According to r²SCAN, a neutral Al vacancy (V_Al) (next to 1 As and 3 Bi) in GaAl3As3Bi (space group R3m) (32-site supercell, all Δμ = 0 relative to the elemental phases) has an E_form of 1.12 eV.
According to PET-OMat-S (machine-learned potential), a neutral As self-interstitial (As_i) in ordered AlP0.5As0.5 (space group R3m) (28-site supercell, all Δμ = 0 relative to the elemental phases) has an E_form of 3.19 eV.
At the LDA level, a neutral Nb antisite on the Al site (Nb_Al) (site 2 of 2) in ordered AlTa0.25Nb0.75O4 (space group Immm) (24-site supercell, all Δμ = 0 relative to the elemental phases) (remark: doubtful: it includes the strain energy of another functional's geometry) shows an E_form of 1.14 eV.
At the PET-OMAD-S (machine-learned potential) level, a neutral Zn vacancy (V_Zn) (site 5 of 5) in ordered Cd0.5Zn0.5S0.2Te0.8 (space group P1) (40-site supercell, all Δμ = 0 relative to the elemental phases) shows an E_form of 1.90 eV.
At the r²SCAN level, a neutral Na antisite on the As site (Na_As) in MnNaAs (space group P4/nmm) (24-site supercell, all Δμ = 0 relative to the elemental phases) (remark: doubtful: it includes the strain energy of another functional's geometry) shows an E_form of 4.56 eV.
According to MACE-MPA-0 (machine-learned potential), a neutral Ga self-interstitial (Ga_i) in ordered In0.25Ga0.75As0.5Sb0.5 (space group Pm) (32-site supercell, all Δμ = 0 relative to the elemental phases) has an E_form of 1.18 eV.
According to PET-MAD-S 1.6 (machine-learned potential), a neutral Sb vacancy (V_Sb) in rock-salt YSb (32-site supercell, μ_Y at the Y-rich limit) has an E_form of 0.61 eV.
According to PBEsol, a neutral Ti vacancy (next to 8 Si and 4 Ti) in Ti8Si7Ge (space group P2/m) (32-atom cell, from the pure elements) (remark: doubtful: it includes the strain energy of another functional's geometry) has an E_form of 1.91 eV.
At the WC level, a neutral Te vacancy (V_Te) in cubic GeTe (32-site supercell, μ_Ge at the Ge-rich limit) shows an E_form of 2.21 eV.
At the PBEsol level, a neutral Ru vacancy (next to 6 Ge, 6 Ru and 1 Si) in Ru4Ge3Si (space group R3) (32-atom cell, from the pure elements) shows an E_form of 0.83 eV.
At the MACE-MPA-0 (machine-learned potential) level, a neutral Zr vacancy (V_Zr) in MoZrN2 (space group P-6m2) (36-site supercell, all Δμ = 0 relative to the elemental phases) shows an E_form of 0.76 eV.
According to PBEsol, a neutral Ni vacancy (V_Ni) in AlCuNiCo (space group I-4m2) (32-site supercell, all Δμ = 0 relative to the elemental phases) has an E_form of 1.36 eV.
According to PBE, a neutral Ta antisite on the W site (Ta_W) in WTaN2 (space group Imm2) (32-site supercell, all Δμ = 0 relative to the elemental phases) has an E_form of -2.10 eV.
According to PBEsol, a neutral As-on-In antisite in wurtzite InAs (space group P63mc) (36-atom cell, As-rich) has an E_form of 1.16 eV.
At the PBEsol level, a neutral Si vacancy (next to 2 Si and 6 Zr) in ZrSi2 (space group Cmcm) (30-atom cell, Si-rich) shows an E_form of 1.45 eV.
According to PBE, a neutral N vacancy (V_N) (next to 1 Si) in Zr3Si3N8 (space group R3) (28-site supercell, all Δμ = 0 relative to the elemental phases) (remark: doubtful: it includes the strain energy of another functional's geometry) has an E_form of 3.11 eV.